RbNiF₄ (Pmma)
functional: r²SCAN+U
ρ_calc: 4.26 g cm⁻³
formation energy ΔE_cp relative to the most competing phases: 53 meV/atom

Li₅Ga₂ (C2/m)
functional: r2SCAN
ρ_calc: 2.65 g cm⁻³
formation energy ΔE_cp relative to the most competing phases: 30 meV/atom
cohesive energy E_c: 2.18 eV per atom
D(E_F): 0.25 per eV per atom

CoTcCl6 (P2/m)
functional: r²SCAN+U+rVV10
ρ_calc: 3.31 g cm⁻³
formation energy ΔE_cp relative to the most competing phases: 27 meV/atom

KMgAs (P4/nmm)
functional: r²SCANh
theoretical minimum direct energy gap: 2.27 eV
ρ_calc: 2.87 g cm⁻³
formation energy ΔE_cp relative to the most competing phases: -124 meV/atom

FeSbOF₆ (Cc), transition: Néel
functional: r²SCAN+U fit to orders, Monte Carlo
T_N from exchange constants fitted to spin-configuration energies: 9 K

LuAlO₃ (P6₃/mmc)
functional: PBE
average volume per atom: 11.6 Å3/atom

KSmS₂ (R3̄m)
functional: PBE
remark: 4f moments left out
net magnetization: 0.00 μB per atom

CsLuCl₄ (P2/c)
functional: r²SCAN+rVV10
average volume per atom: 34.4 Å3/atom